Compound & Space group & Case & Method & Electron work function [eV] \\
\hline
FeNb$_{2}$O$_{6}$ (iron(II) niobate) & C2/m, #12 & (010) surface, 3.7 Å thick & PBEsol & 4.34 \\
Ti$_{5}$WGe$_{2}$Si$_{2}$ & Cmmm, #65 & (100) surface, 3.5 Å thick & PBEsol & 3.99 \\